AlAs (space group F-43m) doped with 3.4×10²⁰ cm⁻³ Zn occupying 1.56% of the Al sublattice, neutral dopants on a regular lattice, r2SCAN cell of the dopant-free crystal, SOC off by LAK on r2SCAN geometries (remark: the same calculation in HSE06 missed its lab check) -> calculated change in the band gap on doping (between the host-like band edges) -0.058 eV
tantalum-doped α-Ga2O3 (R-3c), 3.12% Ga-site substitution, 1.3×10²¹ cm⁻³, q = 0 dopants in a periodic supercell, undoped-host r2SCAN lattice parameters, 1 site symmetry, scalar-relativistic by DFT-r2SCAN (remark: the same calculation in HSE06 missed its lab check; another form is close in energy, and other methods may prefer it) -> calculated change in the band gap on doping (between the host-like band edges) 0.098 eV